Compound, System, Method, Remark, "Molecular adsorption energy, E(surface + molecule) − E(surface) − E(molecule) [eV]"
bare Ta(110), "MoCl5 adsorbed on a full inhibitor layer of aniline (bound by aniline → C6H6N* + ½ H2; 2.4 per nm²), 1.23 nm² cell", optB88-vdW//r²SCAN+rVV10, "not checked against measurements; the adsorbed precursor is ionized, so this holds only at about one per cell", -2.27